Formula; Case; Functional; Remark; Result
amorphous indium gallium zinc oxide with an atomic ratio of In:Ga:Zn = 3:1:2; "In atom (bonded to 5 O; 3.51 Å from the defect) at interstitial H (charge -1; as H on metal; nearest metals In at 1.7 Å, Zn at 2.4 Å, Zn at 2.4 Å, Zn at 2.5 Å and In at 2.8 Å)"; LAK on r2SCAN geometries; "such values missed their lab check, which had only other elements; a learned potential made the glass; usually not the lowest form at this charge"; ¹¹⁵In quadrupolar coupling constant C_Q 242 MHz
amorphous indium gallium zinc oxide with an atomic ratio of In:Ga:Zn = 1:3:6; "In atom (bonded to 5 O; 2.57 Å from the defect) at interstitial H (charge +1; as a hydroxyl; nearest metals Ga at 2.4 Å, In at 2.6 Å, In at 2.6 Å, Zn at 2.7 Å and Zn at 2.9 Å)"; LAK on r2SCAN geometries; "such values missed their lab check, which had only other elements; a learned potential made the glass"; ¹¹⁵In quadrupolar coupling constant C_Q 226 MHz
amorphous In-Ga-Zn oxide (In:Ga:Zn = 2:1:2); In atom (bonded to 6 O at 2.11 to 2.23 Å), defect-free, quenched sample 2; r²SCAN; "such values missed their lab check, which had only other elements; a learned potential made the glass"; "¹¹⁵In quadrupolar coupling constant C_Q 120 MHz; EFG asymmetry parameter η 0.58"
In-Zn-O in the amorphous phase (In:Zn at. ratio 1:1); "In atom (neighbours O at 2.12, 2.13, 2.15, 2.20 and 2.23 Å; nearest metal Zn at 3.11 Å; 3.04 Å from the defect) at interstitial H (charge +1; as a hydroxyl; nearest metals In at 2.6 Å, Zn at 2.6 Å, In at 2.7 Å, In at 2.9 Å and In at 3.0 Å)"; LAK on r2SCAN geometries; "such values missed their lab check, which had only other elements; a learned potential made the glass; includes a lasting rearrangement of the glass"; "¹¹⁵In quadrupolar coupling constant C_Q 318 MHz; EFG asymmetry parameter η 0.20"